[r2SCAN+rVV10] Cl₅NbRb₂S (#107): K/G = 1.95, speed of longitudinal sound waves = 3.15 km s⁻¹, transverse sound velocity = 1.74 km s⁻¹, mean acoustic wave velocity = 1.94 km s⁻¹, characteristic Debye temperature Θ = 191 K, minimum lattice thermal conductivity κ_min = 0.41 W/m·K
[r2SCAN] Au₃Ge₄La₂Pd (#99) (remark: metallic, and in good metals electrons carry most of the heat): K/G = 3.02, speed of longitudinal sound waves = 3.87 km s⁻¹, transverse sound velocity = 1.85 km s⁻¹, mean acoustic wave velocity = 2.09 km s⁻¹, characteristic Debye temperature Θ = 226 K, minimum lattice thermal conductivity κ_min = 0.56 W/m·K
[r2SCAN] ordered Sc₂CSe₀.₅S₀.₅ (#187): K/G = 1.38, speed of longitudinal sound waves = 7.83 km s⁻¹, transverse sound velocity = 4.76 km s⁻¹, mean acoustic wave velocity = 5.26 km s⁻¹, characteristic Debye temperature Θ = 623 K, minimum lattice thermal conductivity κ_min = 1.5 W/m·K
[r2SCAN] Sc6Au2ON (Fm-3m) (remark: metallic, and in good metals electrons carry most of the heat): K/G = 1.71, speed of longitudinal sound waves = 5.76 km s⁻¹, transverse sound velocity = 3.30 km s⁻¹, mean acoustic wave velocity = 3.67 km s⁻¹, characteristic Debye temperature Θ = 428 K, minimum lattice thermal conductivity κ_min = 1.1 W/m·K
[r2SCAN] ordered Ba₀.₅Sr₀.₅Ag (#225) (remark: metallic, and in good metals electrons carry most of the heat): K/G = 2.12, speed of longitudinal sound waves = 2.83 km s⁻¹, transverse sound velocity = 1.52 km s⁻¹, mean acoustic wave velocity = 1.70 km s⁻¹, characteristic Debye temperature Θ = 160 K, minimum lattice thermal conductivity κ_min = 0.32 W/m·K
[r2SCAN] Al₃Fe₃Si₂ (#2) (remark: metallic, and in good metals electrons carry most of the heat): K/G = 1.58, speed of longitudinal sound waves = 7.36 km s⁻¹, transverse sound velocity = 4.31 km s⁻¹, mean acoustic wave velocity = 4.78 km s⁻¹, characteristic Debye temperature Θ = 613 K, minimum lattice thermal conductivity κ_min = 1.7 W/m·K
[r2SCAN+U] MgMnNiO₁₂Ti₄Zn (#1): K/G = 2.33, speed of longitudinal sound waves = 7.90 km s⁻¹, transverse sound velocity = 4.13 km s⁻¹, mean acoustic wave velocity = 4.62 km s⁻¹, characteristic Debye temperature Θ = 630 K, minimum lattice thermal conductivity κ_min = 1.9 W/m·K
[r2SCAN] AlIr₅Nb₄ (#123) (remark: metallic, and in good metals electrons carry most of the heat): K/G = 2.24, speed of longitudinal sound waves = 5.43 km s⁻¹, transverse sound velocity = 2.87 km s⁻¹, mean acoustic wave velocity = 3.21 km s⁻¹, characteristic Debye temperature Θ = 384 K, minimum lattice thermal conductivity κ_min = 1.0 W/m·K